First-principles data

Crystal	Symmetry	Theory	Result
RbK2CoO4	I-42m	r²SCAN+U	Néel temperature T<sub>N</sub> 2.3 K; mean-field critical temperature 5.3 K; Curie–Weiss temperature -10 K; bandwidth of the spin-wave dispersion 0.70 meV
rhombohedral Ag<sub>3</sub>AsSe<sub>3</sub>	R3c	r²SCAN shifted to the HSE06 gap	long-wavelength refractive index 2.95; clamped-ion dielectric permittivity ε(∞) 8.69; RI at 589 nm 3.47; Δn (long-wavelength limit) 0.273; birefringence value (Δn) at λ = 589 nm 0.445; lowest photon energy with direct absorption coefficient α<sub>dir</sub> ≥ 1 μm⁻¹ 1.95 eV
monoclinic Cs<sub>2</sub>Sb<sub>4</sub>S<sub>7</sub>	P2<sub>1</sub>/c	r²SCAN+rVV10 shifted to the HSE06 gap	computed E<sub>onset</sub> − E<sub>g</sub> 0.22 eV; lowest photon energy with direct absorption coefficient α<sub>dir</sub> ≥ 10 μm⁻¹ 2.72 eV; absorption coefficient at 589 nm from direct transitions 0.00 per μm; ideal solar conversion efficiency of a 0.5 micron thick PV cell without phonon-assisted absorption 11.8 %
rhombohedral NpNa<sub>2</sub>RbBr<sub>6</sub>	R3	r²SCAN+rVV10	density of states effective mass for electrons 22 m0; effective conduction band density of states (300 K) 2.5e+21 cm^-3; ΔE to next CB (same spin) 0.10 eV; separation between the spin-up and spin-down conduction band minima 0.79 eV; hole DOS mass m<sub>dh</sub> 14 m0; effective density of states in the valence band at room temperature 1.3e+21 cm^-3
tetragonal AlCuTi<sub>2</sub>	P4/mmm	r2SCAN	computed energy gap 0.00 eV
Ga4TiO8	C2/m	r2SCAN	stiffness coefficient c<sub>46</sub> -8.6 GPa
rhombohedral Ni<sub>8</sub>MgCa<sub>3</sub>	R3m	r2SCAN	average atomic basin volume of calcium from Bader analysis 12.2 Å3; average atomic basin volume of magnesium from Bader analysis 6.3 Å3; average atomic basin volume of nickel from Bader analysis 16.4 Å3
monoclinic HfZn<sub>2</sub>F<sub>8</sub>	C2/m	r2SCAN	stiffness coefficient c<sub>11</sub> 138 GPa; stiffness coefficient c<sub>12</sub> 41.9 GPa; stiffness coefficient c<sub>13</sub> 58.7 GPa; stiffness coefficient c<sub>22</sub> 182 GPa; stiffness coefficient c<sub>23</sub> 47.7 GPa; stiffness coefficient c<sub>33</sub> 100 GPa
monoclinic FeSr<sub>2</sub>N<sub>2</sub>	C2/m	r2SCAN	main component V<sub>zz</sub> of the EFG tensor at Fe 10.1 ×10²¹ V/m²; quadrupole asymmetry parameter for iron 0.99
Sc6NiIr5	Cmmm	r2SCAN	minimum Sc–Ir interatomic distance 2.75 angstrom; minimum Sc–Ni interatomic distance 2.76 angstrom
Ba7Cu3H17	P31c	r2SCAN	energy above the ground-state hull 1 meV atom⁻¹; atomization energy per atom 2.95 eV/atom; mass per unit volume 4.34 g/cm^3
C13H16ClNOS	P-1	r²SCAN+rVV10	main component V<sub>zz</sub> of the EFG tensor at Cl 2.42 ×10²¹ V/m²; quadrupole asymmetry parameter for chlorine 0.31; size of the Cl NMR quadrupolar coupling C<sub>Q</sub> 4.79 MHz; highest nuclear quadrupole resonance frequency of chlorine 2.43 MHz